Computed values

zincblende SiGe, -3.6% uniaxial strain along [001]
functional: r2SCAN
volume: 21 Å³/atom

GeAs4S7 [P-3m1], on the lattice of GeSb4S7
functional: HSE06
computed smallest direct gap: 1.043 eV

Sn2CdS3 [I4/mmm], I4/mmm order
functional: MACE-MPA-0 (machine-learned potential)
volume: 24 Å³/atom

CsGeTaS5 [P-1]
functional: r2SCAN
longest distance from S to its first shell of neighbours: 2.601 Å

Rb2KAg3Sb2 [R-3m], +2% biaxial strain in the (10-10) plane, other dimensions held
functional: r2SCAN
remark: doubtful
hole mass (harmonic mean over directions): 0.739 m_e

MnGeO2 [Cmc2_1], -2% biaxial strain in the (010) plane
functional: SCAN+rVV10
largest spin moment on one atom: 4.361 μB

Ru3RhAl4 [Cmmm]
functional: HSE06
remark: doubtful: it includes the strain energy of another functional's geometry
formation energy: -1.0 eV/atom

SrPt4Bi6 [C2/c]
functional: MACE-MPA-0 (machine-learned potential)
formation energy: -0.4 eV/atom

Ta6NiPt [Pm-3]
functional: r2SCAN+rVV10
computed band gap: 0.0 eV

Fe4Pt [I4/m], spins parallel
functional: PBEsol
volume: 12 Å³/atom

ErPt3 [Pm-3m]
functional: PBEsol
bulk modulus: 199 GPa

Hf4ZrRh [P4/mmm], +1% uniaxial strain along [001]
functional: PBEsol
reflectance at 589 nm: 54.19 %
refractive index at 589 nm: 3.249
extinction coefficient at 589 nm: 3.211
refractive index at 193 nm: 1.304
extinction coefficient at 193 nm: 2.326

K2TlPO4 [Imm2]
functional: HSE06
volume: 18 Å³/atom

PbZn3SSe3 [P3m1], on the lattice of PbCd3SSe3
functional: r2SCAN
hole mass (harmonic mean over directions): 0.852 m_e

SrAgTeI [P4/nmm]
functional: PBEsol
formation energy: -1.0 eV/atom

Hg6Se4TeS [C222]
functional: r2SCAN
formation energy: -0.2 eV/atom